DFT results

When a neutral v_{Fe} center in Hf₂Fe₃Sn (#194) (cell size N_atoms = 36) is calculated with r²SCAN+rVV10, the DOS within ~0.4 eV of EF is 0.628 states/eV per atom, the spin polarization near the Fermi level is -16.97 % and the largest local magnetic moment (spin contribution) is 2.579 Bohr magnetons.
When TaRuFeAl (#216) is calculated with DD-r²SCANH, the calculated widest gap in the density of states around EF is 0.723 eV and the calculated E_gap (HOMO-LUMO) is 0.723 eV.
When the In₃Ga₂As₅(100) surface (#5) (t_film = 14.0 Å) is calculated with HSE06, the CBM depth below vacuum is 3.34 eV.
When a neutral v_{N} center in In₃GaN₂As₂ (#35) (32-atom cell, μi = μi(pure element)) is calculated with HSE06 (remark: doubtful: it includes the strain energy of another functional's geometry), the formation enthalpy is 0.10 eV.
When the Sr₂Au₂Sb(010) surface (#71) (t_film = 9.9 Å) is calculated with PBEsol (remark: doubtful), the DOS within ~0.2 eV of EF is 0.449 states/eV per atom.
We ran PBEsol on the (10-10) surface of BaMgAu (P-62m) (7.0 Å film) and found that its surface energy is 0.63 J m-2.
We ran HSE06 on Pt substituting for Nb in WC-type NbN (P-6m2) (1 in 18) and found that its DOS within ~0.4 eV of EF is 0.087 states/eV per atom.
We ran LDA on the beta-tungsten monoboride(100) surface (t_film = 4.7 Å) (remark: doubtful: it includes the strain energy of another functional's geometry) and found that its surface energy is 4.37 J m-2.
When a (001) film of La2Rh2Zn (about 12 Å thick (on the ordered crystal's own axes), with Pt for the outermost Rh) is calculated with HSE06, the DOS within ~0.2 eV of EF is 0.616 states/eV per atom.
We ran vdW-DF3-opt1 on a neutral Sb vacancy in chalcopyrite ZnGeSb2 (I-42d) (32-atom cell, from the pure elements) (remark: doubtful: it includes the strain energy of another functional's geometry) and found that its formation enthalpy is 1.54 eV.
When AuAgSn₂ (#11) is calculated with PBEsol, the DOS within ~0.2 eV of EF is 0.409 states/eV per atom.
We ran r2SCAN on the (110) surface of Nb8Mo (I4/mmm) (13.8 Å film) and found that its DOS within ~0.2 eV of EF is 1.250 states/eV per atom.
When RuCu₃O₆ (#148) is calculated with r2SCAN, the DOS within ~0.4 eV of EF is 0.387 states/eV per atom, the spin polarization near the Fermi level is -21.82 % and the largest local magnetic moment (spin contribution) is 1.344 Bohr magnetons.
We ran GFN1-xTB (tight binding) on a neutral Ge vacancy (next to 3 Ge and 1 Si) in Ge3Si2C (P3m1) (24-atom cell) and found that its DOS within ~0.4 eV of EF is 0.311 states/eV per atom.
We ran r2SCAN on Ni substituting for Pt in PtPd6Au (P4/mmm) (1 in 4) and found that its substitutional energy is -0.11 eV.
When Hf3Mn2Ag (P4/mmm) is calculated with v2-sregTM, the calculated band gap is 0.00 eV.